Q: What does RPBE//rev-vdW-DF2 give for Al(CH3)Cp adsorbed on Al/Co-terminated CoAl(110) (remark: the same calculation in rev-vdW-DF2 missed its lab check)?
A: The formation energy relative to Al(s), CH<sub>4</sub>(g) and H<sub>2</sub>(g) is 5.77 eV.

Task: estimate the rev-vdW-DF2 result for TaH2(NH3)Cp2 adsorbed on N-terminated ε-TaN(10-11) (remark: this method missed its lab check).
Answer: formation energy taking Ta(s), CH<sub>4</sub>(g), NH<sub>3</sub>(g) and H<sub>2</sub>(g) as the reference states 6.77 eV